Crystal	Case	Method	Remark	Binding energy relative to the free atom (positive = bound) [eV]
single Sn atom adsorbed on clean ZrN(100)	unreacted adsorbed state	r2SCAN+rVV10	this method missed its lab check	3.89
single Mg atom adsorbed on clean TiC(100)	unreacted adsorbed state	r2SCAN+rVV10	this method missed its lab check	1.17
single Ni adatom on α-cristobalite SiO2(101) with 2.4 OSiMe3 and 2.4 OH per nm²	unreacted adsorbed state	r2SCAN+rVV10	this method missed its lab check; may include a change of the surface itself; an atom lies within the surface; rests on an intact structure that is metastable against reacting with the surface	1.54
single Zn atom adsorbed on clean InP(110)	unreacted adsorbed state	GGA-PBEsol	the same calculation in r2SCAN+rVV10 missed its lab check; the intact adatom is only metastable	1.01
a single W adatom on bare Ge(100), with buckled dimers (p(2×2))	including any reaction with the surface	r2SCAN+rVV10	this method missed its lab check; may include a change of the surface itself; an atom lies within the surface; it reacts with the surface, and a lower structure may well be missing	6.39
single Ag atom adsorbed on clean RuAl(110)	unreacted adsorbed state	GGA-PBEsol	the same calculation in r2SCAN+rVV10 missed its lab check	2.79
single W adatom on bare Si0.5Ge0.5(100), with buckled dimers (p(2×2))	not restricted to non-reactive adsorption	r2SCAN+rVV10	this method missed its lab check; may include a change of the surface itself; it reacts with the surface, and a lower structure may well be missing	5.61
single Sn adatom on the Ir(111) surface	unreacted adsorbed state	r2SCAN+rVV10	this method missed its lab check	4.96
a single Al adatom on monolayer MoSe2	unreacted with the surface	GGA-PBEsol	the same calculation in r2SCAN+rVV10 missed its lab check	1.55
single Pd atom adsorbed on clean GaAs(110)	unreacted adsorbed state	rev-vdW-DF2	the same calculation in r2SCAN+rVV10 missed its lab check	3.58